{"compound": "Mo₃V₂HfSi₃", "space_group": "Amm2", "method": "r²SCAN", "mean distance from V to its 11 nearest neighbours [Å]": 2.777}